Computed values

r²SCAN+rVV10 predicts that the etch step (*N)2(*NH)SiF + HF(g) + H2O(g) → (*N)2SiF2···*NH2 + H2O(g) (HF adding across the Si-N back bond (to *NH), with H2O as the proton's relay; biaxially strained by +4%) on NH2/NH-terminated β-Si3N4(0001) (6.0 NH2/nm², 6.0 NH/nm²) (1.62 nm² surface cell) has an E_coads(with ZPE) − E_coads(without ZPE) for both molecules before reaction of 0.16 eV. rev-vdW-DF2 predicts that the O-transfer step from adsorbed CH3CO to the Ir(100) surface, CH3CO* → CH3C* + O* has a C-O bond length in the transition state (breaking bond) of 1.99 Å, a ν_imag of the transition state (magnitude, slab frozen) of 419 cm⁻¹, a net charge on the adsorbate at the saddle point (Bader partitioning) of -0.73 e and a zero-point vibrational energy correction to the forward reaction barrier of -0.05 eV. r²SCAN ΔSCF on r²SCAN+rVV10 geometries gives a surface Hf atom (bonded to 5 O, and to 2 F of the adsorbate; 1.1 Å below the adsorbate-free surface's top heavy atom) beside reacted NF3 (split into N (on O) and 3 × F (on Hf)) on bare monoclinic HfO2(001) (coverage 0.95 per nm²) (remark: its lab check passed, but had no case like this; the surface is metastable, as it has a lower form; its calibration, in a metal, may not carry over; other products may be lower; less sure for a transition metal in a compound) a Hf 4f7/2 core-level binding energy (CLBE, from the surface's pre-adsorption vacuum level, aligned to one measured peak) of 22.54 eV. r2SCAN predicts that an O atom (bonded to 3 In and 1 Ga; 3.10 Å from the defect) at an O vacancy holding two H (charge +2; as one H on metal and a hydroxyl; the missing O was bonded to 3 In and 1 Zn; nearest metals In at 2.1 Å, In at 2.3 Å, Zn at 2.3 Å, In at 2.6 Å and Ga at 3.3 Å) in amorphous In-Ga-Zn-O (In:Ga:Zn = 4:1:1) (remark: such values missed their lab check; a learned potential made the glass) has a C_Q(¹⁷O) of 2.96 MHz and an asymmetry ηQ of the quadrupole coupling tensor of 0.27. PBEsol on HSE06 geometries gives a Si dangling bond (backed by three Si) with N in place of the Si (charge 0; 1.0 Å into the Si from the interface; nearest its centre are N at 0.0 Å, Si at 1.8 Å and Si at 1.8 Å) in a stack of Si(001) with an overlayer of HfO2 (remark: atoms' shifts narrowly missed their lab check; one small model of the interface) a defect-induced Si 2p BE shift without final-state effects (one atom 1.8 Å from the defect center, lower signed value of the 2 site types there) of 0.78 eV, a change in Si 2p binding energy on introducing the defect (initial-state model, single atom, higher in value of 2 kinds of site 1.8 Å from the defect centre) of 0.86 eV, a defect-induced initial-state ΔEB(Si 2p) for one atom at a distance of 1.9 Å from the defect center of 0.58 eV, a defect-induced initial-state ΔEB(O 1s) for one atom at a distance of 3.0 Å from the defect center of 0.09 eV, a defect-induced initial-state ΔEB(Si 2p) for one atom at a distance of 3.1 Å from the defect center of -0.16 eV and a defect-induced initial-state ΔEB(Si 2p) for one atom at a distance of 3.2 Å from the defect center of -0.12 eV. transition-state theory on rev-vdW-DF2//r²SCAN+rVV10 gives the reaction Al(CH3)2* → AlCH3* + CH3* (decomposition of an adsorbed fragment; the group's CH3 moves to a surface Al atom that is bonded to its site, and its Al atom bonds to a surface As atom that is two bonds from its site) at two bonded surface atoms (Al-CH3 and As-Al(CH3)2) on otherwise bare AlAs(110) (1.36 nm² surface cell) (remark: r2SCAN+rVV10 missed its lab check on barriers; the surface rearranged as it relaxed; this method's largest rise lies between other states) a log10[k(400 °C)/s⁻¹], starting from the first state of the path of 11.1, a log10[k(550 °C)/s⁻¹], starting from the first state of the path of 11.5 and a log10[k(700 °C)/s⁻¹], starting from the first state of the path of 11.8. a mean-field microkinetic model on r²SCAN+rVV10//rev-vdW-DF2 (worse than guessing on published processes) predicts that thermal RuAl ALD on RuAl(100) with Al termination (first precursor RuH2(PF3)4, second precursor Al(CH3CH(CH2)CH3)3) (doses: 10 Pa for 2 s then 100 Pa for 10 s, with 5 s purges) (remark: this model missed its lab check; growth from the precursor alone may be false; the cycles deposit an excess of the co-reactant's metal, off the film's composition; the co-reactant alone keeps depositing its own metal) has a net GPC (Al, 400 °C) of 1.3e+06 atoms/nm² and a net GPC (Ru, 400 °C) of 0.88 atoms/nm². r²SCAN on HSE06 geometries predicts that a complex of substitutional O on the N site and substitutional Mg on the B site in h-boron nitride (P6_3/mmc) (at the measured lattice, charge +1, spin 1/2, about Cs symmetry, nucleus: Mg with 1 O at 1.95 Å and 3 N at 1.95 to 2.12 Å, part of the defect, 1.95 Å from the atom with the most spin) (remark: the isotropic part lacks core polarization) has an isotropic HFCC of magnesium-25 of 8.08 MHz and a ²⁵Mg axial hyperfine parameter b (A∥ = a + 2b) of -0.59 MHz. ωB97M-V/SMD//B3LYP-D4 with no outer waters gives [Ca(NH2OH)(OH)(H2O)6]⁺(aq) (dodecahedral, singlet, ligand bound by 1 amine N, protonated at O on N; ligand, in any protonation state: hydroxylamine) an E_HOMO of -9.469 eV, a lowest unoccupied molecular orbital (LUMO) energy (state may be diffuse) of 0.417 eV, a continuum solvation free energy ΔG_solv of -370.0 kJ/mol and a dipole moment (origin at the center of mass) of 13.49 D. r²SCAN+rVV10 predicts that polar o-HfO2 with 3.12% of the cations replaced by Sr and 1.56% of the O sites left vacant as compensation (polar-phase (001) in-plane lattice, ε∥ = +2%, this phase in its lowest-energy epitaxial orientation, single quasirandom Hf31SrO63 supercell) has an ECN of Sr of 6.2, an average bond length lav of Sr of 2.449 Å, an ECN of Hf of 6.6, an average bond length lav of Hf of 2.135 Å, an ECN of O of 3.3 and an average bond length lav of O of 2.136 Å. harmonic transition-state theory on RPBE//rev-vdW-DF2 predicts that the reaction W(CH3)6* → W(CH2)(CH3)5* + H* on Si-terminated tetragonal WSi2(112) precovered with 7.2 H per nm² (1.24 nm² cell) (remark: only an estimate, as no saddle converged; may be too fast, as any rise to the separated fragments isn't counted; the reactant is unbound in this method, so this means little) has a log10(k1/s⁻¹), forward step, T = 200 °C of 3.8, a log10(k1/s⁻¹), forward step, T = 300 °C of 5.2 and a log10(k1/s⁻¹), forward step, T = 400 °C of 6.1. PBE0-D3(BJ)/SMD//B3LYP-D4 predicts that Zr–O bond cleavage in Zr(OH)3-OZr(OH)3 (a cluster model of ZrO2) by HF in aqueous solution (extra explicit waters: 4, etchant: 1 M, path: new group binds to the metal first) (remark: this method missed its lab check; the metal has fewer neighbors than in many solids, so may react far more easily than its film; the metal may hold too few waters; ωB97M-V's barriers on metals are below measured ones; forms with a further bridge, which can be much lower, were left out) has an activation free energy at 25 °C (largest rise from the reactants or any earlier minimum) of 47.1 kJ/mol and a common logarithm of the transition-state theory (TST) rate per bond per second in 1 molar etchant at 25 °C of 4.5. TASK on r²SCAN geometries predicts that heavily cadmium-doped InAlP2 (P-4m2) with 12.5% aluminum-site substitution (1.4×10²¹ cm⁻³) (ordered-alloy model without spin-orbit coupling, periodic arrangement of neutral dopant atoms, undoped bulk r2SCAN cell dimensions) (remark: not checked against measurements) has a Fermi level depth below the valence band maximum (undoped host, rigid-band approximation, same hole concentration) of 0.307 eV and a DOS(EF) of the pristine host under equivalent rigid-band hole doping of 9e+21 per eV per cm³. r²SCAN+rVV10 with HSE06 band edges predicts that substitutional Au on the Ge site in triclinic Ge4Se3S (P-1) (ordered alloy, Wyckoff 2i, site coordination 1 S + 2 Se, d_avg = 2.53 Å) (remark: spin-orbit coupling matters here, and is left out; less sure for a partly filled d or f shell; this method missed its lab check) has a charge-state transition level (0/-) referenced to the VBM of 0.10 eV, a charge-state transition level (0/-) under the CBM of 1.35 eV, a charge-state transition level (-/3-) referenced to the VBM of 1.10 eV and a charge-state transition level (-/3-) under the CBM of 0.36 eV. HSE06 ΔSCF on r²SCAN geometries predicts that a complex of a Li interstitial and substitutional S on the O site in beta-gallium sesquioxide (charge +1, on the O site with 3 Ga at 1.84 to 1.94 Å, atom: S with 3 Ga at 2.17 to 2.29 Å and 1 O at 2.81 Å, part of the defect) (remark: such values missed their lab check, which had only other elements) has a ΔEB(S 2p) relative to S_O (q = 0) of 0.35 eV. r²SCAN+rVV10 gives polar o-Hf0.75Zr0.25O2 with 6.25% of the cations replaced by Al and 1.56% of the O sites left vacant as compensation (fully relaxed at zero stress, one Hf23Zr7Al2O63 special quasirandom structure, uniform switching path that exchanges the polar and spacer layers) an average anion displacement during polarization switching, measured against the cations of 0.454 Å and a mean effective charge of an anion over its switching displacement of -1.95 e.